Computed values

compound	space group	case	functional	result
Hg<sub>2</sub>InRbTe<sub>4</sub>(010)	I222, #23	13.2 Å slab	HSE06	calculated electronic band gap 2.42 eV
IrNiCu2	P4mm	-	r2SCAN	cell length a 2.617 Å; unit-cell parameter c 7.020 Å; ρ 13.06 g/cm3; ⟨d<sub>NN</sub>⟩ 2.513 Å; minimum atomic pair distance r<sub>min</sub> 2.496 Å